DFT results

NaNi2Al2Ge2SbO12 [P-1, triclinic] / r2SCAN+U / energy lowering from the most stable collinear to a spiral spin structure: 0.0 meV per magnetic atom / magnitude of the spin-spiral wave vector q: 0 ° per nm / spin-spiral turn angle between the closest neighbors that turn, measured from collinear alignment: 0.00 deg
Cr3Ge2O7Cl3 [R3m, rhombohedral] / r2SCAN+U+rVV10 / energy lowering from the most stable collinear to a spiral spin structure: 2.2 meV per magnetic atom / magnitude of the spin-spiral wave vector q: 418 ° per nm / spin-spiral wavelength λ: 9 Å / spin-spiral turn angle between the closest neighbors that turn, measured from collinear alignment: 60 deg